| crystal | case | functional | remark | ground-state q_Bader(Ge) [e] | Q_Bader of Ge (final state, incl. core-hole charge) [e] |
|---|---|---|---|---|---|
| pristine p(2×2)-reconstructed Ge(100) with buckled dimers | surface Ge atom (bonded to H and 3 Ge; 0.4 Å below the adsorbate-free surface's top heavy atom) beside the adsorbed product of the step NH3 → NH2* + H* (NH3 dissociates at a bond to H), 0.78 nm⁻² coverage | r²SCAN on r²SCAN+rVV10 geometries | the product may have lower forms | 0.29 | 0.00 |